| crystal | space group | theory | result |
|---|---|---|---|
| MnCo | Pm-3m | DFT-r2SCAN | Mn magnetic moment 3.02 μ_B; Co magnetic moment 1.15 μ_B |
| Bi2LaO4Se | P4/mmm, No. 123 | DFT-r2SCAN | O magnetic moment 0.04 μ_B; Se magnetic moment 0.74 μ_B |
| InFe2Ba3O9 | P-3m1, No. 164 | r2SCAN+U | Fe magnetic moment 3.36 μ_B |
| IrFe5 | P4/mmm, No. 123 | DFT-r2SCAN | Ir magnetic moment 0.79 μ_B |
| ZnRh4Ni4 | I4/mmm, No. 139 | DFT-r2SCAN | Ni magnetic moment 0.88 μ_B; Rh magnetic moment 0.95 μ_B |
| Pd2Fe | I4/mmm, No. 139 | DFT-r2SCAN | Fe magnetic moment 3.45 μ_B; Pd magnetic moment 0.32 μ_B |
| Ti2Cu3Al | P63/mmc | DFT-r2SCAN | Ti magnetic moment 1.09 μ_B; Cu magnetic moment 0.07 μ_B |
| Mn3Cr2V(PO4)6 | P1 | r2SCAN+U | V magnetic moment 0.85 μ_B |
| Mo2V6Nb | C2/m, No. 12 | DFT-r2SCAN | Mo magnetic moment -0.07 μ_B |
| MnHf6Te2 | P-62m, No. 189 | DFT-r2SCAN | Mn magnetic moment 2.30 μ_B |
| Rh4Ni4Co | I4/mmm, No. 139 | DFT-r2SCAN | Co magnetic moment 2.23 μ_B; Ni magnetic moment 0.92 μ_B; Rh magnetic moment 0.85 μ_B |
| PuLiBr5 | C2/c, No. 15 | r2SCAN+rVV10 | Pu magnetic moment 4.04 μ_B |